r²SCAN predicts that SnP2 (space group Pa-3) has a Poisson's ratio (Hill average) of 0.262, a longitudinal speed of sound in a polycrystal of 5.348 km/s, a transverse speed of sound in a polycrystal of 3.037 km/s and an elastic Debye temperature of 364.0 K.
PBEsol gives monoclinic LuIn₂BiTe₄ (space group P2/m, #10) a Poisson's ratio (Hill average) of 0.261, a longitudinal speed of sound in a polycrystal of 2.928 km/s, a transverse speed of sound in a polycrystal of 1.665 km/s and an elastic Debye temperature of 173.8 K.